Calculations on the reaction Rh(EtCp)(cod)(g) + 15 (CH3)2NNH2(g) → Rh(s) + 15 CH3NCH2(g) + 15 HCN(g) + 51/2 H2(g) (cod: 1,5-cyclooctadiene) with ωB97M-V with measured sublimation enthalpies (remark: this method missed its lab check) yield a ΔrH(298 K) of 21.29 eV.
With ωB97M-V with measured sublimation enthalpies, we obtain for the reaction IrCp(CO)2(g) + 12 H2O(g) → Ir(s) + 7 CO2(g) + 29/2 H2(g) (remark: this method missed its lab check) a ΔrH(298 K) of 3.49 eV.
Calculations on the reaction Ru(Me-amd)2(CO)2(g) → Ru(s) + 2 CH3NC(CH3)NCH2(g) + 2 CO(g) + H2(g) (Me-amd: N,N'-dimethylacetamidinate) with ωB97M(2) with measured sublimation enthalpies (remark: the same calculation in ωB97M-V missed its lab check) yield a ΔrH(298 K) of 3.92 eV.
Calculations on the reaction 2/3 AlH3(N(CH3)3)(g) + 1/2 [NiCl2]2(g) → Ni(s) + 2/3 AlCl3(g) + 2/3 N(CH3)3(g) + H2(g) with ωB97M(2) with measured sublimation enthalpies (remark: the same calculation in ωB97M-V missed its lab check) yield a ΔrH(298 K) of -2.33 eV.
With CCSD(T) with measured sublimation enthalpies, we obtain for the reaction MoO2(acac)2(g) + 1/3 (CH3)2NNH2(g) → Mo(s) + 1/3 CH3NCH2(g) + 11/3 CH3CHO(g) + 1/3 HCN(g) + 7/3 CO(g) (acac: acetylacetonate) a ΔrH(298 K) of 3.95 eV.
Calculations on the reaction Co(CO)3(NO)(g) + HCHO(g) → Co(s) + CO2(g) + 3 CO(g) + H2(g) + 1/2 N2(g) with ωB97M-V with measured sublimation enthalpies (remark: this method missed its lab check) yield a ΔrH(298 K) of -3.33 eV.
Calculations on the reaction 3 Al(CH3CH(CH2)CH3)3(g) + Ti(N(CH3)2)3Cp(g) → Al3Ti(s) + 9 CH3C(CH2)CH3(g) + 3 CH3NCH2(g) + 5/2 C2H4(g) + 7/2 H2(g) with CCSD(T) with measured sublimation enthalpies and rev-vdW-DF2's formation energy of the solid yield a ΔrH(298 K) of 9.56 eV.
With ωB97M-V with measured sublimation enthalpies and rev-vdW-DF2's formation energy of the solid, we obtain for the reaction RuH2(PF3)4(g) + Al(CH3)3(g) + 1/2 H2(g) → RuAl(s) + 4 PF3(g) + 3 CH4(g) (remark: this method missed its lab check) a ΔrH(298 K) of -0.99 eV.
With ωB97M-V with measured sublimation enthalpies and rev-vdW-DF2's formation energy of the solid, we obtain for the reaction Ni(tmeda)Cl2(g) + 2/3 Si3H8(g) → NiSi(s) + tmeda(g) + SiCl2(g) + 8/3 H2(g) (tmeda: tetramethylethylenediamine) (remark: this method missed its lab check) a ΔrH(298 K) of -0.37 eV.
Calculations on the reaction Pt(CH3)3Cp(g) + 5/2 SiH2Cl2(g) → PtSi(s) + CpH(g) + 3/2 SiCl2(g) + 3/2 C2H4(g) + 5/2 H2(g) + 2 HCl(g) with ωB97M-V with measured sublimation enthalpies and rev-vdW-DF2's formation energy of the solid (remark: this method missed its lab check) yield a ΔrH(298 K) of 1.81 eV.
Calculations on the conversion of Ti(C6H6)2(g) + 2 SiCl4(g) + 4 H2(g) into TiSi2(s) + 2 C6H6(g) + 8 HCl(g) with CCSD(T) with measured sublimation enthalpies and rev-vdW-DF2's formation energy of the solid yield a ΔrH(298 K) of 4.23 eV.
With ωB97M-V with measured sublimation enthalpies and rev-vdW-DF2's formation energy of the solid, we obtain for the reaction Ta((CH3)3CN)(N(CH3)2)3(g) + 2 SiH2I2(g) → TaSi2(s) + CH3C(CH2)CH3(g) + 2 CH3NCH2(g) + 2 HCN(g) + 7/2 H2(g) + 4 HI(g) (remark: this method missed its lab check) a ΔrH(298 K) of 7.60 eV.
With ωB97M(2) with measured sublimation enthalpies and rev-vdW-DF2's formation energy of the solid, we obtain for the reaction CoCp2(g) + 13/4 Al(C2H5)3(g) → CoAl(s) + 9/4 Al(C2H5)2Cp(g) + 11/8 C2H4(g) + 13/4 C2H6(g) (remark: the same calculation in ωB97M-V missed its lab check) a ΔrH(298 K) of -1.59 eV.
With ωB97M-V with measured sublimation enthalpies and rev-vdW-DF2's formation energy of the solid, we obtain for the reaction NbF5(g) + Si2Cl6(g) + 11/2 H2(g) → NbSi2(s) + 6 HCl(g) + 5 HF(g) (remark: this method missed its lab check) a ΔrH(298 K) of 6.55 eV.
Calculations on the reaction NiCp(NO)(g) + Si2H6(g) → NiSi2(s) + 1/3 CpH(g) + 2/3 C2H2(g) + HCN(g) + CO(g) + 10/3 H2(g) with ωB97M(2) with measured sublimation enthalpies and rev-vdW-DF2's formation energy of the solid (remark: the same calculation in ωB97M-V missed its lab check) yield a ΔrH(298 K) of -0.36 eV.
Calculations on the reaction Sc(MeCp)3(g) + 9/4 [AlH(CH3)2]2(g) → Al3Sc(s) + 3/2 Al(CH3)3(g) + 3 cyclo[C(CH2)CHCHCHCH](g) + 3/2 H2(g) + 9/2 CH4(g) with ωB97M-V with measured sublimation enthalpies and rev-vdW-DF2's formation energy of the solid (remark: this method missed its lab check) yield a ΔrH(298 K) of 4.30 eV.
Calculations on the reaction 3 Mo(PF3)6(g) + 2 Si2Cl6(g) → Mo3Si(s) + 3 SiCl4(g) + 18 PF3(g) with ωB97M(2) with measured sublimation enthalpies and rev-vdW-DF2's formation energy of the solid (remark: the same calculation in ωB97M-V missed its lab check) yield a ΔrH(298 K) of 7.33 eV.
With CCSD(T) with measured sublimation enthalpies and rev-vdW-DF2's formation energy of the solid, we obtain for the reaction Ru(dmbd)(CO)3(g) + 2 [Al(CH3)2Cl]2(g) → RuAl2(s) + 2 Al(CH3)Cl2(g) + dmbd(g) + 3 CO(g) + 6 CH3(g) (dmbd: 2,3-dimethylbutadiene) a ΔrH(298 K) of 12.94 eV.
With ωB97M-V with measured sublimation enthalpies and rev-vdW-DF2's formation energy of the solid, we obtain for the reaction 3 Ir(acac)3(g) + 5 SiH3CH3(g) → Ir3Si5(s) + 9 CH3CHCH2(g) + 9 CH2CO(g) + 1/4 C2H4(g) + 9/2 CO2(g) + 10 H2(g) (acac: acetylacetonate) (remark: this method missed its lab check) a ΔrH(298 K) of 9.66 eV.
With ωB97M(2) with measured sublimation enthalpies and rev-vdW-DF2's formation energy of the solid, we obtain for the reaction Ni(CH2CHCH2)Cp(g) + 3 AlH3(N(CH3)3)(g) → NiAl3(s) + 3/2 CpH(g) + 3 N(CH3)3(g) + 4 H2(g) + 1/2 CH4(g) (remark: the same calculation in ωB97M-V missed its lab check) a ΔrH(298 K) of -0.59 eV.
Calculations on the reaction Ru(tmm)(CO)3(g) + 3 [AlH(CH3)2]2(g) → RuAl6(s) + CH3C(CH2)CH3(g) + 3 CO(g) + 2 H2(g) + 12 CH3(g) (tmm: trimethylenemethane) with CCSD(T) with measured sublimation enthalpies and rev-vdW-DF2's formation energy of the solid yield a ΔrH(298 K) of 20.39 eV.